First-principles data

## ZrRhCuSi2 in I-4m2
optB86b-vdW results
density of states N(E) averaged over approximately EF ± 0.4 eV: 0.490 states/eV per atom

## tetragonal RhIrBaB2 in No. 119, phosphorus dopant on a boron site (PB), 1/10 substitution
optB88-vdW results
density of states N(E) averaged over approximately EF ± 0.4 eV: 0.286 states/eV per atom

## trigonal RuSc6P2 in No. 157
PBEsol results
density of states N(E) averaged over approximately EF ± 0.4 eV: 1.027 states/eV per atom

## HfTiAsP in P63mc, neutral Ti vacancy, 32-atom cell
optB88-vdW results
density of states N(E) averaged over approximately EF ± 0.4 eV: 0.439 states/eV per atom

## Zr6CoIn2 in P-62m, Mg substituting for In, 25% Mg
BEEF-vdW results
density of states N(E) averaged over approximately EF ± 0.4 eV: 1.185 states/eV per atom

## rhombohedral Ni4Pt3 in No. 160, palladium dopant on a nickel site (PdNi) (site 2 of 4), dopant: Pd, 25%
r2SCAN results
density of states N(E) averaged over approximately EF ± 0.4 eV: 0.848 states/eV per atom
degree of spin polarisation around EF: -48.79 %
total spin moment ms of the cell: 3.878 μ_B
maximum spin magnetic moment on a single atom: 1.138 μ_B

## orthorhombic AgCaGe2 in No. 62, hafnium dopant on a calcium site (HfCa), 1/8 substitution
PBEsol results
density of states N(E) averaged over approximately EF ± 0.4 eV: 0.261 states/eV per atom

## hexagonal V2CS in No. 194
PBEsol results
density of states N(E) averaged over approximately EF ± 0.4 eV: 0.714 states/eV per atom